{"formula": "beta-V2O5", "sg": "P21/m", "xc": "r2SCAN+D3(BJ)-ATM", "formation energy from the elements [eV atom⁻¹]": -2.45, "experiment": "V2O5 (Pmmn): formation enthalpy -373 kcal/mol (298 K)"}
{"formula": "orthorhombic InScN2", "sg": "Amm2", "xc": "PET-OMAD-S (machine-learned potential)", "formation energy from the elements [eV atom⁻¹]": -0.91}